Simulation summary

- 4-atom ruthenium cluster adsorbed on θ-TaN(0001) whose next N sites are all filled by NH, most stable structure located, not reacted with the substrate: r2SCAN+rVV10 (remark: this method missed its lab check; a lower flat form between the capping groups may have been missed; the intact adatom is only metastable; rests on an intact structure that is metastable against reacting with the surface; the program warned about an electronic state; the slab's magnetism may be an artefact; a cluster changed between flat and heaped in this method; an idealized termination) E$_{b}$/n relative to isolated adatoms (positive = attractive) 1.01 eV
- amorphous 2:3:1 indium-gallium-zinc oxide, O atom (of a hydroxyl; neighbours Ga at 1.90 Å (which has 5 O), In at 2.09 Å (6 O); H at 0.983 Å; 0.98 Å from the defect) at interstitial H (charge +1; as a hydroxyl; nearest metals Ga at 2.5 Å, Ga at 2.6 Å, Ga at 2.6 Å, Zn at 2.7 Å and In at 2.8 Å): r²SCAN (remark: such values missed their lab check; a learned potential made the glass) ¹⁷O quadrupole coupling constant (C_Q) 6.61 MHz, electric-field-gradient (EFG) asymmetry η 0.63
- Y-on-Ti substitution at the (101) wall between head-to-tail 90° domains in tetragonal PbTiO$_{3}$, defect coordinates (0.5, 0.5, 0.5) referred to the nonpolar parent cell, charge q = -1, wall coverage of one defect per 89 Å²: PBEsol on r2SCAN+rVV10 geometries (remark: not checked against measurements; the periodic cell distorts the wall's potential step; uncorrected for its images' field, which can attract the wall; a lower bound) overall energy barrier for the domain wall to pass the defect, easier direction 0.163 eV, overall activation energy for the domain wall to cross the defect, harder direction 0.164 eV
- adsorbate-free (111) surface of CoSi$_{2}$ with Si/Co/Si as its top three atomic layers, W atom (in Cl5W; bonded to 5 Cl, and to Co and Si of the surface) of reacted WCl6 (split into Cl5W (on Co and Si) and Cl (on Si)), surface coverage 0.91 nm⁻²: r2SCAN ΔSCF on r2SCAN+rVV10 geometries (remark: not checked against measurements; other products may be lower; less sure for a transition metal in a compound) W 4f7/2 BE shift from W with 6 bonded Cl neighbors in WCl$_{6}$ vapor (WF of the adsorbate-free surface added) -5.44 eV, initial-state W 4f7/2 binding energy shift (vs. W bound to 6 Cl in gaseous WCl$_{6}$, work function of the adsorbate-free surface added) -2.14 eV, final-state (FS) term of the W 4f7/2 CLS (ref. W bound to 6 Cl in WCl$_{6}$ gas, adsorbate-free surface WF added) -3.30 eV
- substitutional hydrogen on an oxygen site, H_O, in amorphous aluminum tin zinc oxide (Al:Sn:Zn = 1:2:4), mean over sites, Fermi level at the conduction band minimum, against ½O$_{2}$ and ½H$_{2}$: HSE06 (relaxed in HSE06) (remark: a learned potential made the glass; not checked against measurements) E$_{form}$, charge state +1 2.99 eV
- near-interface O interstitial at Al$_{2}$O$_{3}$ on Al$_{0.25}$Ga$_{0.75}$N(0001), 5.4 Å into the Al0.25Ga0.75N from interface 2, the N face, (000-1), of Al0.25Ga0.75N against Al2O3, bonded to 2 Al + 2 Ga at charge +2, bonded to 2 Al + 1 N at charge 0, Fermi level at the VBM of Al0.25Ga0.75N, against O2 molecules: HSE06 (remark: one site in one model; includes a wider rearrangement of the stack; the defect moves or rebonds away from this site; not checked against measurements) E$_{form}$(q = +2) -1.76 eV, E$_{form}$(q = +1) -0.28 eV
- C$_{2}$H$_{5}$ on CH$_{3}$-precovered Ru(0001) (5.9 CH$_{3}$/nm²), surface cell area 1.02 nm²: rev-vdW-DF2 (remark: this method missed its lab check on clean surfaces) formation energy (reference species: CH$_{4}$(g), H$_{2}$(g)) 1.13 eV, E$_{ads}$ − E$_{ads}$(clean surface), positive if weaker 0.39 eV
- 5-fold site of α-AlF$_{3}$(01$\bar{1}$2), ligand transfer F* + TiCl4 → Cl* + TiFCl3, which hands Cl to a top Al atom (originally bonded to 5 F; already with 2 Cl in place of as many F), 1.92 nm² surface cell: ωB97M-V//r2SCAN+rVV10 (remark: not checked against measurements; other bonds change too; the ligand ends on another atom) reaction energy ΔE = E(separated products) − E(separated reactants) -0.02 eV
- wurtzite AlN, (Be$_{\mathrm{Al}}$ + Hf$_{\mathrm{Al}}$) complex, charge 0, atom: N with 1 Be at 1.84 Å, 2 Al at 1.87 Å and 1 Hf at 2.00 Å, 1.8 Å from the defect: HSE06 ΔSCF on r2SCAN geometries (remark: such values missed their lab check) N 1s core-level shift relative to the perfect crystal -0.34 eV
- interstitial H near the interface of SiO$_{2}$ on Si$_{0.5}$Ge$_{0.5}$(001) strained to Si, 8.6 Å into the Si0.5Ge0.5 from interface 1, bonded to 1 Ge + 1 Si at charge +1, bonded to 1 Si at charge -1, Fermi level at the VBM of Si0.5Ge0.5, against H2 molecules: HISS (remark: one site in one model; includes a wider rearrangement of the stack; not checked against measurements) E$_{form}$(q = +1) 1.18 eV, E$_{form}$(q = 0) 1.96 eV
- (Mg, Zr)-codoped w-AlN with Mg on 8.33% and Zr on 8.33% of cation sites, (0001) layer under equibiaxial strain of -1%, one Al$_{40}$Mg$_{4}$Zr$_{4}$N$_{48}$ special quasi-random cell, domain-wall-free polarity inversion through the h-BN-like layered structure: r2SCAN+rVV10 mean distance moved by the anions relative to the cations 1.177 Å, path-averaged dynamical charge of the anion -2.96 e
- hydrogen-terminated (100) surface of Si$_{0.5}$Ge$_{0.5}$ (2×1 reconstruction, one H per dimer atom), reaction Si-H* + Sn(NMe2)4 → Si-Sn(NMe2)3* + HNMe2 (ligand exchange on a hydrogen-ended surface), 1.22 nm² surface cell: HSE06-D3(BJ)//r2SCAN+rVV10 (remark: not checked against measurements; includes a rearrangement after desorption; one random arrangement of the alloy; the saddle may be that of another motion) overall energy barrier including desorption (largest rise from any state to a later one) 0.49 eV